## β-phase Si<sub>3</sub>N<sub>4</sub>(0001) at coverages of 6.0 NH<sub>2</sub> nm⁻² and 6.0 NH nm⁻², reaction N-H* + Al(OMe)3 → N-Al(OMe)2* + MeOH (first ligand exchange), in-plane supercell area of 1.50 nm²
r2SCAN+rVV10 results
length of the newly formed Al–N bond in the product: 1.83 angstrom